First-principles data

| Compound | Space group | observed | Functional | Remark | Result |
|---|---|---|---|---|---|
| Y2NiF8 | C2/m | - | r2SCAN+U | the magnetic order is undecided | net magnetic moment μ 0.00 μB per atom |
| rhombohedral antimony telluride | R-3m, rhombohedral | density = 6.5 g/cm³ (rhombohedral) | rev-vdW-DF2 | - | volumetric mass density 6.35 g/cm3; decomposition energy (negative if stable) -31 meV atom⁻¹; density of states at the Fermi energy 0.00 per eV per atom |
| Cd5OS4 | I-4, tetragonal | - | r2SCAN+rVV10 | - | volumetric mass density 5.13 g/cm3; decomposition energy (negative if stable) 44 meV atom⁻¹; E_coh 3.03 eV/atom |
| Zr10In3Bi3 | P-62m | - | r²SCAN | - | mean atomic volume 23.3 Å³ per atom |